Computed values

| crystal | case | theory | remark | binding energy (positive if bound) relative to 2 separate atoms of interstitial H 6.2 Å into the orthorhombic Hf0.5Zr0.5O2 (Fermi level at the VBM of orthorhombic Hf0.5Zr0.5O2) [eV] |
|---|---|---|---|---|
| an O vacancy with added 2 H near the interface of orthorhombic Hf0.5Zr0.5O2(100) on amorphous SiO2 | 5.9 Å into the orthorhombic Hf0.5Zr0.5O2 from interface 1 | DFT-HSE06 | one site in one model; the passivant doesn't stay bonded at the defect; not checked against measurements | -0.24 |